Crystal	Space group	Theory	Remark	Result
Ba3SrU2O9	C2	r2SCAN+U	-	largest spin moment within a sphere 0.88 μB; mean spin splitting in the top 1 eV of filled states 0.002 eV; mean spin splitting in the bottom 1 eV of empty states 0.011 eV; best other order less best altermagnet 0.0 meV per magnetic atom
CaLaGaO₄	Pnma	HSE06 hybrid DFT	-	theoretical least direct gap 5.18 eV; theoretical band gap with spin-orbit coupling 5.14 eV
Ba₃MgIn	Cmcm	r2SCAN meta-GGA	metallic, and in good metals electrons carry most of the heat	bulk over shear modulus 1.46; longitudinal sound speed 2.63 km/s; transverse sound speed 1.57 km/s; mean sound speed 1.74 km/s; Debye temperature 146 K; minimum lattice thermal conductivity 0.25 W/(m K)
InCrSnF₆	P3m1	r2SCAN+U+rVV10	-	elastic constant (C11) 63.4 GPa; elastic constant (C12) 38.6 GPa; elastic constant (C13) 13.1 GPa; elastic constant (C33) 20.0 GPa; elastic constant (C44) 16.4 GPa; elastic constant (C14) 2.0 GPa
CsReCl₂F₆	P2₁/c	r2SCAN meta-GGA	-	magnetisation 0.11 T
SnW₃(PO₄)₆	P1	r2SCAN+U	-	nearest neighbours (P–O) 1.50 Å; nearest neighbours (W–O) 1.89 Å; nearest neighbours (Sn–O) 2.02 Å
AgInCr₄S₈ thiospinel	-	r2SCAN meta-GGA	-	shear modulus 34.9 GPa; Young's modulus 92.5 GPa; Poisson ratio 0.33; density 4.24 g/cm³; hydrostatic bulk modulus 88.3 GPa; universal anisotropy index 0.45
RaCaGe	P4/nmm	r2SCAN meta-GGA	-	energy above hull 0.0 meV/atom; cohesive energy 3.12 eV/atom; density 5.25 g/cm³; formation energy with spin-orbit coupling -0.649 eV/atom